Computed values

Formula & Symmetry & Case & Theory & Remark & Result \\
\hline
CaRuGa2 & Pnma & (010) surface, 10.2 Å film & hybrid DFT (HSE06) & doubtful: it includes the strain energy of another functional's geometry & γ_surf 1.11 J m⁻² \\
Au3Ag2In & P2/m & (001) surface, 6.4 Å film & TM & doubtful: it includes the strain energy of another functional's geometry & γ_surf 1.12 J m⁻² \\
Sc5MoN6 & C2/m & - & PET-OMat-S (machine-learned potential) & - & lowest zone-center optical phonon frequency (negative if imaginary) 174.1 cm-1 \\
(100)-oriented Cs5F4Cl surface & C2/m & 12.5 Å slab & HISS & - & ionization potential 5.94 eV \\
WVS4 & P-3m1 & - & HSE06+D3(BJ) & - & density of states within about 0.4 eV of the Fermi energy 0.074 states/eV per atom; near-E_F spin polarization -56.53 %; maximum local spin moment 1.017 μ_B \\
(001)-oriented KAl2NbO6 surface & C2/c & 8.5 Å slab & hybrid DFT (HSE06) & - & calculated bandgap 4.29 eV \\
Nb3V2C2N3 & P3m1 & Ta atom occupying a Nb lattice site (site 1 of 3), 1/12 substitution & DFT-PBEsol & - & density of states within about 0.4 eV of the Fermi energy 0.517 states/eV per atom \\
LaBiRu2O6 & R3 & Ge substituting for Bi, 1 in 4 & r2SCAN+rVV10 & doubtful: the average over energy may be far from the value at the Fermi level itself, and can even change the other way & density of states within about 0.4 eV of the Fermi energy 0.714 states/eV per atom \\